Calculated properties

Calculations on Zr₃I₂Br₄ (Cm) with r2SCAN yield a hole effective mass in the heaviest direction of 21.33 m_0, an energy separation between the highest and second-highest valence bands at the VBM k-point of 0.03 eV, a smallest vertical gap to the next band up among states near the conduction band edge of 0.13 eV, a minimum energy spacing between the highest and second-highest valence bands near the band edge of 0.00 eV, a larger of the average electron and hole effective masses in r2SCAN of 0.70 m_0 and an electron–hole directional contrast (r2SCAN) of 17.6. With HSE06, of the electrons alone, at long wavelengths, we obtain for CsLu(CO₃)₂ (I4̄m2) a birefringence Δn of 0.009 and a refr. index of 1.519. Calculations on Li₂CaP₂ (I4/mmm) with r2SCAN yield a formation energy of -1.0 eV/atom. With r2SCAN+rVV10, we obtain for Mn₄Se₃S (R3̄m) a maximum local magnetic moment of 4.33 μ_B, a saturation magnetization of 0.00 T and an energy change from FM to the most stable non-FM ordering of -108 meV per magnetic atom. With r2SCAN, we obtain for Li₂PtSi (P4₂/mmc) an energy width ΔE of the transparent range above the lowest plasmon resonance of 0.00 eV, a width of the photon-energy interval showing hyperbolic behaviour of 0.00 eV, a chroma C* of 13, a CIE L* of 78, a redness (a*) of -4 and a b* (yellowness/blueness) of 12. Calculations on Sc₃FeC₄ (Immm) with r2SCAN yield a net spin moment of 0.1 μ_B/atom. Calculations on Ca2IClF2 (P4mm) with vdW-DF3-opt2 yield a net spin moment of 0.0 μ_B/atom. Calculations on V₃PN (Cmcm) with r2SCAN yield a formation energy of -1.1 eV/atom. With HSE06, we obtain for CdCN2 (I-4m2) a calculated energy band gap of 3.3 eV. With r2SCAN+rVV10, we obtain for HfSe₂Cl₂ (C2/m) a min. optical phonon freq. of 64 cm-1 and a maximum zone-center phonon frequency with LO-TO splitting of 317 cm-1. With r2SCAN, we obtain for AgZn2InSe4 (I-42m) a total (electronic + ionic) dielectric constant used for polaron modeling of 10.4. With r2SCAN, we obtain for NdReOsB₂ (Fdd2) a volume of 15 Å3/atom. With r2SCAN+rVV10, we obtain for As4Se4 (P21/c) a net spin moment of 0.0 μ_B/atom. With r2SCAN, we obtain for BaNiSn₂ (Cmcm) a net spin moment of 0.0 μ_B/atom. With r2SCAN+rVV10, we obtain for Rb₂GeTe₂S (C2/m) a formation energy of -0.9 eV/atom. Calculations on aluminum antimonate (P2/c) (temperature: 300, carriers: electrons, doping: 19) with r2SCAN yield a relative permittivity ε_r (static, AMSET input) of 10.7, an effective polar phonon frequency in energy units of 81 meV and a longitudinal elastic stiffness given to AMSET of 396 GPa.